First-principles data

LuNi2Pb (space group Fm-3m)
functional: r2SCAN
enthalpy of formation: -0.26 eV atom⁻¹